Calculated properties

Formula  Symmetry  Case  Functional  Remark  Result
rock-salt LaSe  Fm-3m  -  DFT-LDA  -  DOS near EF (about ±0.2 eV) 0.608 states/eV per atom; average Fermi velocity 6.704 10⁵ m/s
CaIn₂  P6₃/mmc  -  revTPSS  -  DOS near EF (about ±0.2 eV) 0.168 states/eV per atom
Lu3InS4  Pm-3m  -  DFT-LDA  -  DOS near EF (about ±0.2 eV) 0.334 states/eV per atom
NbWS2Se2  P-6m2  +1% biaxial strain in the (0001) plane  r2SCAN meta-GGA  -  DOS near EF (about ±0.2 eV) 0.426 states/eV per atom
CoCu  C2/m  -  DFT (PBE)  -  DOS near EF (about ±0.2 eV) 0.921 states/eV per atom; spin polarisation near the Fermi level -63.09 %; maximum spin magnetic moment on a single atom 1.653 μB
HfN₃Zr₂  P3̄m1  -1% biaxial strain in the (0001) plane  RPBE  -  DOS near EF (about ±0.2 eV) 0.290 states/eV per atom
GePd  F4̄3m  -  DFT (PBEsol)  -  DOS near EF (about ±0.2 eV) 0.474 states/eV per atom; average Fermi velocity 9.038 10⁵ m/s
AgMn  R3̄m  -  LDA (VWN)  not the ground state  DOS near EF (about ±0.2 eV) 0.928 states/eV per atom; average Fermi velocity 3.560 10⁵ m/s; spin polarisation near the Fermi level -58.33 %; maximum spin magnetic moment on a single atom 3.396 μB
Mo₆W  R3̄  -2% biaxial strain in the (0001) plane  DFT (PBE)  -  DOS near EF (about ±0.2 eV) 0.590 states/eV per atom
Y2MoN2O2  P-6m2  -  DFT (PBEsol)  -  DOS near EF (about ±0.2 eV) 0.308 states/eV per atom; maximum spin magnetic moment on a single atom 0.665 μB
Ca₂N  R3̄m  -  r2SCAN+D3(BJ)  -  DOS near EF (about ±0.2 eV) 0.271 states/eV per atom; average Fermi velocity 5.091 10⁵ m/s
NbS₄W  P6̄m2  -  r2SCAN meta-GGA  -  DOS near EF (about ±0.2 eV) 0.421 states/eV per atom